DFT results

When the (100) Pd2 Si2 Sr1 surface in I4/mmm (8.5 Å film) is calculated with DFT-r2SCAN, the workfunction is 3.77 eV.
When ordered Ta0.8Nb0.2Mo in P4/mmm is calculated with DFT-r2SCAN, the formation energy is -0.19 eV per atom.
When Sb incorporated on the Ag sublattice in Ag1 Ba2 O3 in Immm (1 in 5) is calculated with r2SCAN+SOC, the average DOS within approximately ±0.4 eV of the Fermi level is 0.109 states/eV per atom.
We ran r2SCAN+SOC on C1 Hf1 W1 in P31m and found that its average DOS within approximately ±0.4 eV of the Fermi level is 0.409 states/eV per atom.
When Mg3Gd in Fm-3m is calculated with DFT-r2SCAN (remark: not the ground state), the average DOS within approximately ±0.4 eV of the Fermi level is 0.443 states/eV per atom, the degree of spin polarisation around E_F is 5.22 % and the largest local spin magnetic moment μ_spin is 7.309 Bohr magnetons.
We ran HSE03 on a (110)-oriented slab of tin monoselenide (about 8 Å thick, with S for the outermost Se) and found that its calculated direct band gap is 1.096 eV.
When In substituting for Pb in a sheet of PbZnSeTe (1 in 9) is calculated with DFT-r2SCAN, the net spin magnetic moment per cell is 1 Bohr magnetons and the largest local spin magnetic moment μ_spin is 0.127 Bohr magnetons.
When a neutral Au vacancy (5-fold site) in La2Au3AgAl4 in P-4m2 (30-atom cell, from the pure elements) is calculated with DFT-PBEsol, the formation enthalpy is 2.81 eV.
When K incorporated on the Ba sublattice (site 1 of 2) in Ba3 O9 Ru2 Sc1 in P-3m1 (1 in 6) is calculated with DFT-HSE06, the net spin magnetic moment per cell is 0.000 Bohr magnetons and the largest local spin magnetic moment μ_spin is 1.961 Bohr magnetons.
We ran DFT-HSE06 on the (100) surface of Pt5Al in C2/m (17.2 Å film) and found that its workfunction is 5.36 eV.
When the (10-11) Ac2 S2 Te1 surface in P-3m1 (11.1 Å film) is calculated with r2SCAN+SOC, the specific surface energy is 0.92 J/m2.
We ran DFT (LDA) on MgCdZn2Te4 in R3m and found that its CBM effective mass is 0.08 mₑ.
When Ge incorporated on the Al sublattice (site 2 of 5) in ordered In0.375Al0.625P0.125As0.875 in Cm (1 in 15) is calculated with DFT-HSE06, the calculated energy gap between occupied and unoccupied states is 0.000 eV.
We ran DFT-PBEsol on a neutral Al-site vacancy (site 3 of 3) in Al4 B1 Ga3 N8 in Cm (32-atom cell, from the pure elements) (remark: doubtful: the cell, or its vacuum, may be too small for this result) and found that its formation enthalpy is 7.50 eV.
When Ge1 Ni3 Si2 Ti3 in P-62m is calculated with DFT-PBEsol, the average DOS within approximately ±0.2 eV of the Fermi level is 0.627 states/eV per atom, the isotropic shear modulus μ (Hill approximation) is 96.51 GPa, the modulus of elasticity (Hill average) is 246.1 GPa, the elastic tensor component C11 is 287.2 GPa, the elastic tensor component C12 is 120.8 GPa and the elastic tensor component C13 is 135.2 GPa.
When Y3Sc2InN6 in C2/m is calculated with HSE12, the calculated direct band gap is 2.055 eV and the harmonic mean of the directional hole effective masses is 0.471 mₑ.
We ran DFT-PBEsol on the (001) Nb1 Si1 V1 surface in Pnma (11.8 Å film) and found that its workfunction is 4.30 eV.
We ran PET-MAD-S 1.6 (machine-learned potential) on a neutral In-site vacancy (3-fold site) in Ba1 In5 Pt1 in P4/mmm (28-atom cell, from the pure elements) and found that its formation enthalpy is 0.74 eV.
We ran DFT (LDA) on Fe incorporated on the Pt sublattice in orthorhombic platinum silicide in Pnma (1 in 16) (remark: doubtful: it includes the strain energy of another functional's geometry) and found that its energy of substitution is -0.09 eV.
When Mg2Ga in P63/mmc is calculated with DFT-r2SCAN, the average DOS within approximately ±0.2 eV of the Fermi level is 0.352 states/eV per atom.
We ran r2SCAN+D3(BJ) on neutral Hf on the Nb site in Hf3 N5 Nb1 Ti1 in R3m (40-atom cell) and found that its average DOS within approximately ±0.4 eV of the Fermi level is 0.326 states/eV per atom.
We ran DFT-PBEsol on Si incorporated on the Sb sublattice (4-fold site) in Ge1 La2 Ni4 Sb3 in P-4m2 (1 in 12) and found that its average DOS within approximately ±0.4 eV of the Fermi level is 0.528 states/eV per atom.
When Sn incorporated on the B sublattice in B2 Ge1 Mn1 O6 in R-3 (1 in 8) is calculated with DFT-PBEsol (remark: doubtful: the moment doesn't fit the electron count, so bands are partly filled on this k-mesh), the net spin magnetic moment per cell is 19.67 Bohr magnetons and the largest local spin magnetic moment μ_spin is 4.248 Bohr magnetons.
When Sc incorporated on the Hf sublattice in Hf1 Ni1 Si2 Ti1 in I-4m2 (1 in 5) is calculated with DFT-PBEsol, the energy of substitution is -0.46 eV.